First-principles data

4H-carborundum (P6_3mc), pair made of a magnesium atom occupying a silicon lattice site and a sulfur atom occupying a carbon lattice site, 4H polytype, charge +1, spin 1/2, on the quasi-cubic site of C and the quasi-cubic site of Si, about C1 symmetry, nucleus: Si with 4 C at 1.85 to 1.89 Å, 1.85 Å from the atom with the most spin | DFT-HSE06 (remark: the isotropic part lacks core polarization) | A_iso(²⁹Si): 31.5 MHz | anisotropic HF interaction constant b for ²⁹Si (defined by A∥ = a + 2b): -1.34 MHz